{"formula": "hexagonal ScVB4", "sg": "P6/mmm, no. 191", "xc": "r2SCAN", "width of hyperbolic range [eV]": 0.00, "mean interband ε2 from 800 to 2500 nm": 35}
{"formula": "orthorhombic Ba2Pt5Au5", "sg": "Pmmm, no. 47", "xc": "r2SCAN", "width of hyperbolic range [eV]": 0.00, "mean interband ε2 from 800 to 2500 nm": 21}
{"formula": "tetragonal Pd4Zn3Si", "sg": "I4/mmm, no. 139", "xc": "r2SCAN", "width of hyperbolic range [eV]": 0.00, "mean interband ε2 from 800 to 2500 nm": 21}
{"formula": "tetragonal MgRu2Ge2", "sg": "P4/mbm, no. 127", "xc": "r2SCAN", "width of hyperbolic range [eV]": 0.00, "mean interband ε2 from 800 to 2500 nm": 27}
{"formula": "orthorhombic Ca2Pt4Al3", "sg": "Cmce, no. 64", "xc": "r2SCAN", "width of hyperbolic range [eV]": 0.00, "mean interband ε2 from 800 to 2500 nm": 50}
{"formula": "tetragonal Sc5Cu4Au", "sg": "P4/mmm, no. 123", "xc": "r2SCAN", "width of hyperbolic range [eV]": 0.00, "mean interband ε2 from 800 to 2500 nm": 22}
{"formula": "monoclinic Hf2Pd5Pt5", "sg": "C2/m, no. 12", "xc": "r2SCAN", "width of hyperbolic range [eV]": 0.00, "mean interband ε2 from 800 to 2500 nm": 45}
{"formula": "tetragonal Ni7SnP2", "sg": "I4/mmm, no. 139", "xc": "r2SCAN", "width of hyperbolic range [eV]": 0.00, "mean interband ε2 from 800 to 2500 nm": 39}
{"formula": "rhombohedral LaMgAg2", "sg": "R-3m, no. 166", "xc": "r2SCAN", "width of hyperbolic range [eV]": 0.00, "mean interband ε2 from 800 to 2500 nm": 22}
{"formula": "Sr2InBi4", "sg": "P-4m2", "xc": "r2SCAN+rVV10", "width of hyperbolic range [eV]": 0.92, "mean interband ε2 from 800 to 2500 nm": 9.2}
{"formula": "beta-ThSi2", "xc": "r2SCAN", "width of hyperbolic range [eV]": 0.00, "mean interband ε2 from 800 to 2500 nm": 65}
{"formula": "orthorhombic MgNiAl4", "sg": "Cmcm, no. 63", "xc": "r2SCAN", "width of hyperbolic range [eV]": 0.00, "mean interband ε2 from 800 to 2500 nm": 55}